Formula	System	Functional	Remark	C_Q (e²qQ/h) of ¹⁷O [MHz]
a-InGaZnO4 (cooling rate 270 K/ps)	O atom (bonded to 1 In, 1 Ga and 1 Zn; 3.31 Å from the defect) at interstitial H (charge -1; as H on metal; nearest metals Ga at 1.6 Å, Ga at 2.0 Å, In at 2.6 Å, Zn at 3.5 Å and Zn at 3.5 Å)	HSE06 on r²SCAN geometries	such values missed their lab check; a learned potential made the glass; usually not the lowest form at this charge	-4.50